Calculated properties

[r²SCAN] orthorhombic KAsO₃ (potassium metaarsenate) in P2₁2₁2₁, orthorhombic: shear modulus of elasticity = 13 GPa, modulus of elasticity = 32 GPa